First-principles data

formula	space group	case	functional	result
ordered Ba0.5Ca0.5TiO3	P4/mmm, No. 123	-	LDA	computed bandgap energy 1.8 eV
LiAlH4 (lithium aluminium hydride)	P-43m, No. 215	-	HSE06@PBE	computed bandgap energy 5.0 eV
Cr2MnSb3	P-3m1, No. 164	ε_biax = +1% in the (0001) plane, all other strains zero	PBEsol	density of states within about 0.4 eV of the Fermi energy 0.625 states/eV per atom; spin polarization near the Fermi level 10.44 %; largest atomic spin magnetic moment 2.849 μB; E_strain 2.340 meV atom⁻¹; mean in-plane stress σ∥ (positive = tensile) 1.994 GPa
B2NP	P3m1	-	PET-OMat-S (machine-learned potential)	lowest optical-branch frequency at the BZ center (negative for an imaginary mode) 143.2 cm⁻¹